First-principles data

Within DFT (PBEsol), tetragonal CoNiZnGe (#119) is found to have a lattice parameter along the a axis of 3.806 Å, a unit-cell edge length c of 6.373 Å, a D_calc of 9.199 g/cc and an average distance from each atom to its closest neighbor of 2.482 Å.
tetragonal PdPtAgGa (#139) (-1% biaxial strain in the (001) plane) was studied in r2SCAN meta-GGA, where its lattice parameter along the a axis equals 4.084 Å, its unit-cell edge length c equals 14.58 Å, its D_calc equals 13.08 g/cc, its average distance from each atom to its closest neighbor equals 2.656 Å, its shortest center-to-vertex distance in the Pd coordination polyhedron equals 2.617 Å and its maximum first-shell bond length around palladium equals 3.198 Å.
Within HSE06 hybrid DFT, rhombohedral Sr3VPO8 (#160) (at 10 GPa) is found to have a lattice parameter along the a axis of 5.324 Å, a unit-cell edge length c of 19.59 Å, a D_calc of 4.898 g/cc, an average distance from each atom to its closest neighbor of 1.792 Å, a shortest center-to-vertex distance in the V coordination polyhedron of 1.661 Å and a maximum first-shell bond length around vanadium of 1.676 Å.
Within r2SCAN meta-GGA, Nb2W3Mo4 (P-3m1) (-1% biaxial strain in the (0001) plane) is found to have a lattice parameter along the a axis of 4.447 Å, a unit-cell edge length c of 8.416 Å, a D_calc of 12.92 g/cc, an average distance from each atom to its closest neighbor of 2.720 Å, a shortest center-to-vertex distance in the W coordination polyhedron of 2.711 Å and a maximum first-shell bond length around tungsten of 3.174 Å.
monoclinic ordered Ga0.25Sc0.25In0.5N (#8) (+1% biaxial strain in the (100) plane) was studied in HSE06 hybrid DFT, where its lattice parameter along the a axis equals 10.48 Å, its b lattice parameter equals 3.227 Å, its unit-cell edge length c equals 5.581 Å, its D_calc equals 7.155 g/cc, its average distance from each atom to its closest neighbor equals 2.205 Å and its shortest center-to-vertex distance in the N coordination polyhedron equals 2.152 Å.
Within r2SCAN meta-GGA, W2Mo3C5 (P-6m2) is found to have a lattice parameter along the a axis of 2.912 Å, a unit-cell edge length c of 14.13 Å, a D_calc of 11.45 g/cc and an average distance from each atom to its closest neighbor of 2.195 Å.
rhombohedral InGa4N2As3 (#160) (at 1.5 GPa) was studied in r2SCAN meta-GGA, where its lattice parameter along the a axis equals 3.718 Å, its unit-cell edge length c equals 46.62 Å, its D_calc equals 5.770 g/cc, its average distance from each atom to its closest neighbor equals 2.208 Å, its shortest center-to-vertex distance in the As coordination polyhedron equals 2.342 Å and its maximum first-shell bond length around arsenic equals 2.532 Å.
monoclinic TiZr2S2Se4 (#12) (+2.25% biaxial strain in the (010) plane) was studied in rVV10, where its lattice parameter along the a axis equals 13.95 Å, its b lattice parameter equals 3.686 Å, its unit-cell edge length c equals 9.009 Å, its D_calc equals 4.533 g/cc, its average distance from each atom to its closest neighbor equals 2.599 Å and its shortest center-to-vertex distance in the Zr coordination polyhedron equals 2.572 Å.
Within r2SCAN meta-GGA, rhombohedral ordered RuGe0.25Si0.75 (#146) (at 8 GPa) is found to have a lattice parameter along the a axis of 6.604 Å, a unit-cell edge length c of 8.191 Å, a D_calc of 9.037 g/cc, an average distance from each atom to its closest neighbor of 2.381 Å, a shortest center-to-vertex distance in the Si coordination polyhedron of 2.372 Å and a maximum first-shell bond length around silicon of 2.945 Å.
Within r2SCAN meta-GGA, tetragonal ZrSnO4 (#119) (+0.8% biaxial strain in the (001) plane) is found to have a lattice parameter along the a axis of 4.005 Å, a unit-cell edge length c of 10.63 Å, a D_calc of 5.333 g/cc, an average distance from each atom to its closest neighbor of 2.071 Å, a shortest center-to-vertex distance in the Zr coordination polyhedron of 2.080 Å and a maximum first-shell bond length around zirconium of 2.165 Å.
Within r2SCAN meta-GGA, rhombohedral AgZn2Ga (#160) is found to have a lattice parameter along the a axis of 2.919 Å, a unit-cell edge length c of 25.75 Å, a D_calc of 8.084 g/cc and an average distance from each atom to its closest neighbor of 2.724 Å.
Within r2SCAN meta-GGA, BaMgAsH (P3m1) is found to have a lattice parameter along the a axis of 4.505 Å, a unit-cell edge length c of 5.124 Å, a D_calc of 4.380 g/cc, an average distance from each atom to its closest neighbor of 2.279 Å and an average nearest-neighbor distance around As (CN = 3) of 2.635 Å.
Within HSE06 hybrid DFT, trigonal CaBi2O6 (#162) (-1% biaxial strain in the (0001) plane) is found to have a lattice parameter along the a axis of 5.448 Å, a unit-cell edge length c of 5.099 Å, a D_calc of 7.018 g/cc, an average distance from each atom to its closest neighbor of 2.123 Å, a shortest center-to-vertex distance in the Ca coordination polyhedron of 2.417 Å and a maximum first-shell bond length around calcium of 2.417 Å.
Within r2SCAN meta-GGA, Sn2SiC (P3m1) (+1% uniaxial strain along [0001]) is found to have a lattice parameter along the a axis of 3.881 Å, a unit-cell edge length c of 6.609 Å, a D_calc of 5.345 g/cc, an average distance from each atom to its closest neighbor of 2.320 Å, a shortest center-to-vertex distance in the C coordination polyhedron of 2.223 Å and a maximum first-shell bond length around carbon of 2.333 Å.
LaCoIrGe2 (I-4m2) was studied in DFT (PBEsol), where its lattice parameter along the a axis equals 4.078 Å, its unit-cell edge length c equals 10.53 Å, its D_calc equals 10.15 g/cc and its average distance from each atom to its closest neighbor equals 2.563 Å.
tetragonal YLuV2Se8 (#82) (-0.75% biaxial strain in the (001) plane) was studied in r2SCAN meta-GGA, where its lattice parameter along the a axis equals 6.343 Å, its unit-cell edge length c equals 14.68 Å, its D_calc equals 5.607 g/cc, its average distance from each atom to its closest neighbor equals 2.391 Å, its shortest center-to-vertex distance in the V coordination polyhedron equals 2.286 Å and its maximum first-shell bond length around vanadium equals 2.292 Å.
Within r2SCAN meta-GGA, tetragonal Sr2AgZn (#123) is found to have a lattice parameter along the a axis of 3.900 Å, a unit-cell edge length c of 7.778 Å, a D_calc of 4.892 g/cc and an average distance from each atom to its closest neighbor of 3.368 Å.
Within r2SCAN+D3(BJ), monoclinic Cu2VTeS3 (#8) (+1.5% biaxial strain in the (001) plane) is found to have a lattice parameter along the a axis of 7.648 Å, a b lattice parameter of 7.967 Å, a unit-cell edge length c of 5.083 Å, a D_calc of 4.321 g/cc, an average distance from each atom to its closest neighbor of 2.247 Å and a shortest center-to-vertex distance in the Te coordination polyhedron of 2.546 Å.
Ti2VSi3 (Amm2) (+0.8% biaxial strain in the (100) plane) was studied in r2SCAN meta-GGA, where its lattice parameter along the a axis equals 3.533 Å, its b lattice parameter equals 3.774 Å, its unit-cell edge length c equals 12.56 Å, its D_calc equals 4.579 g/cc, its average distance from each atom to its closest neighbor equals 2.591 Å and its shortest center-to-vertex distance in the Ti coordination polyhedron equals 2.585 Å.
orthorhombic SrO2 (#63) was studied in r2SCAN meta-GGA, where its lattice parameter along the a axis equals 5.156 Å, its b lattice parameter equals 8.266 Å, its unit-cell edge length c equals 4.893 Å, its D_calc equals 3.810 g/cc, its average distance from each atom to its closest neighbor equals 1.831 Å and its shortest center-to-vertex distance in the O coordination polyhedron equals 1.496 Å. In experiments on SrO2 (tetragonal, I4/mmm), the density is 4.78 g/cm³ (298 K).
Within r2SCAN meta-GGA, hexagonal PbTe (#194) is found to have a lattice parameter along the a axis of 4.542 Å, a unit-cell edge length c of 7.930 Å, a D_calc of 7.847 g/cc and an average distance from each atom to its closest neighbor of 3.288 Å. Measurements on PbTe (altaite, Fm-3m) find a density of 8.16 g/cm³ (293 K).
cubic Pd2AgSb (#225) was studied in r2SCAN meta-GGA, where its lattice parameter along the a axis equals 6.496 Å, its D_calc equals 10.72 g/cc and its average distance from each atom to its closest neighbor equals 2.813 Å.
tetragonal Al2B3N5 (#119) (at 10 GPa) was studied in HSE06 hybrid DFT, where its lattice parameter along the a axis equals 2.703 Å, its unit-cell edge length c equals 19.86 Å, its D_calc equals 3.579 g/cc, its average distance from each atom to its closest neighbor equals 1.659 Å, its shortest center-to-vertex distance in the Al coordination polyhedron equals 1.798 Å and its maximum first-shell bond length around aluminum equals 1.808 Å.
Within r2SCAN meta-GGA, chalcopyrite CuBSe2 (I-42d) (-3% uniaxial strain along [001]) is found to have a lattice parameter along the a axis of 5.346 Å, a unit-cell edge length c of 9.380 Å, a D_calc of 5.755 g/cc, an average distance from each atom to its closest neighbor of 2.157 Å, a shortest center-to-vertex distance in the Cu coordination polyhedron of 2.387 Å and a maximum first-shell bond length around copper of 2.387 Å.